Computed values

Formula & Symmetry & Functional & Result \\
\hline
I6 Pa1 Sn1 & C2/m & r2SCAN+rVV10 shifted to the HSE06 gap & lowest photon energy with direct absorption coefficient α$_{dir}$ ≥ 1 μm⁻¹ 3.73 eV; calculated absorption onset energy minus bandgap 1.05 eV; lowest photon energy with direct absorption coefficient α$_{dir}$ ≥ 10 μm⁻¹ 4.33 eV; direct-transition absorption coefficient α(589 nm) 0.00 per μm; photovoltaic efficiency limit of a 0.5 μm film from direct optical transitions 0.9 % \\
Li1 Pa2 Se6 Tl3 & C2/m & r2SCAN+rVV10 & mean Bader charge on lithium atoms 0.91 e; mean Bader charge on thallium atoms 0.56 e; mean Bader charge on protactinium atoms 2.07 e; mean Bader charge on selenium atoms -1.12 e \\